monoclinic CsCO₂N₅ [C2/c]
functional: r2SCAN
shear modulus: 6 GPa
Young's modulus: 17 GPa

triclinic Mo₃Ca₂O₈ [P1̄]
functional: r²SCAN+U
formation energy: -2.47 eV/atom

tetragonal Cu₁₆Ni₄₇Ca [I4/mmm]
functional: r2SCAN
magnetic moment: 0.41 μB/atom

monoclinic Cu₄GeS₄ [P2₁/c]
functional: HSE06
computed band gap: 1.74 eV

FeW23N48 [C222]
functional: r2SCAN
density: 5.58 g/cm³
energy above competing phases: 223 meV/atom
cohesive energy: 6.03 eV/atom

cubic MgCa₃O [Pm3̄m]
functional: r2SCAN
density: 2.19 g/cm³
energy above competing phases: 84 meV/atom
cohesive energy: 3.40 eV/atom
states at Fermi level: 0.52 per eV per atom

orthorhombic CaSrSi(001) slab [Pnma]
functional: HSE06, as a correction to r²SCAN+rVV10
remark: about 0.4 eV more on a face of like energy
ionisation energy by HSE06 at the most stable face: 2.55 eV
electron affinity by HSE06: 1.72 eV

Hg3BeSe4 [I-42m]
functional: HSE06
computed least direct gap: 0.80 eV
computed band gap with spin-orbit coupling: 0.68 eV

Hf4ZrC4 [C2/m], (31-2) surface
functional: r2SCAN
work function: 3.47 eV

AlCr₂C MAX phase(0001) slab
functional: r2SCAN
remark: on the Cr side of (0001), with the saddle 0.50 eV below the gas
barrier to splitting gaseous H2O in r2SCAN: 0.00 eV

orthorhombic Al₅Co₆Fe [Cmmm]
functional: r2SCAN
density: 6.62 g/cm³
energy above competing phases: 31 meV/atom
cohesive energy: 4.70 eV/atom
states at Fermi level: 0.31 per eV per atom

monoclinic GeI₄ [P2₁/c]
functional: a fit to the RPA's screening (on r²SCAN's bands)
inverse range of the screening: 1.13 Å⁻¹

rhombohedral TaCuO₃ [R3̄c], neutral oxygen-site vacancy, oxygen chemical potential at its upper limit
functional: r2SCAN
formation energy: 4.45 eV

tetragonal CaCs₂H₄ [I4/mmm]
functional: r2SCAN
density: 3.15 g/cm³
energy above competing phases: -5 meV/atom
cohesive energy: 2.28 eV/atom

monoclinic Bi₂O₆S(100) slab [C2/c]
functional: r²SCAN+rVV10
semilocal ionisation energy: 5.01 eV
semilocal electron affinity: 1.70 eV

Ba2Cd2(PO4)2(SeO3) [P21/c]
functional: r2SCAN
formation energy: -2.30 eV/atom

Zr2Se3 [C2/m]
functional: r2SCAN
formation energy: -1.58 eV/atom

tetragonal Rh₂V₃ [I4/mmm]
functional: r2SCAN
magnetic moment: 0.00 μB/atom

monoclinic CdCa₅O₆ [C2/m]
functional: r2SCAN
magnetic moment: 0.00 μB/atom

tetragonal Y₂CaGe₄O₁₂(221) slab [P4/nbm]
functional: r2SCAN
surface energy: 1.22 J/m2

SnHf₂N MAX phase(101̄1) slab
functional: r2SCAN
surface energy: 1.33 J/m2

Sr6BiFe(BO3)6 [R-3]
functional: r2SCAN
remark: the magnetic order is undecided
magnetic moment: 0.16 μB/atom

hexagonal Zn₂Pd₃Ba [P6/mmm]
functional: r2SCAN
density: 8.58 g/cm³
energy above competing phases: -57 meV/atom
cohesive energy: 3.54 eV/atom
states at Fermi level: 0.28 per eV per atom

rhombohedral YCrB₂O₆ [R3̄]
functional: r²SCAN+U
density: 4.21 g/cm³
energy above competing phases: 14 meV/atom